We ran MGGAC on the (010) surface of Cd$_3$S$_2$Te (Imm2) (19.3 Å thin film) and found that its electron affinity is 3.99 eV.
When the (100) surface of Cu$_2$GeS$_3$ (Imm2) (9.4 Å thin film) is calculated with N12, the electron affinity is 4.73 eV.
When the (010) surface of BaI$_2$O$_6$ (C2/c) (7.9 Å thin film) is calculated with vdW-DF-cx, the electron affinity is 2.88 eV.
When the (100) surface of SnAg$_2$CaS$_4$ (I$\bar{4}$2m) (12.2 Å thin film) is calculated with PBEsol, the electron affinity is 4.21 eV.
When the (11$\bar{2}$0) surface of Ta$_2$BaO$_6$ (P$\bar{3}$1m) (5.3 Å thin film) is calculated with BLYP, the electron affinity is 1.52 eV.
When the (100) surface of Cu2AlBS4 (I-4) (7.6 Å film) is calculated with PBEsol, the electron affinity is 4.62 eV.
When the (110) surface of CsAuC2 (P4/mmm) (6.7 Å film) is calculated with r²SCAN+rVV10+SOC, the electron affinity is 2.40 eV.
We ran HSE06 on an ultrathin sheet of Ti$_2$Hf$_3$S$_4$Se$_6$ (remark: doubtful) and found that its electron affinity is 5.14 eV.
We ran r2SCAN on a neutral missing scandium atom in a sheet of InScS$_3$ (20-site supercell) (remark: doubtful: the cell, or its vacuum, may be too small for this result) and found that its electron affinity is 5.81 eV.
We ran HSE06 on the (100) surface of SrPSe$_3$ (P2$_1$/c) (11.5 Å thin film) and found that its electron affinity is 2.94 eV.
When the (010) surface of LiC$_2$HO$_2$ (P$\bar{1}$) (4.7 Å thin film) is calculated with r²SCAN+rVV10, the electron affinity is 3.25 eV.
When the (001) surface of NaP (P212121) (5.0 Å film) is calculated with r2SCAN, the electron affinity is 1.19 eV.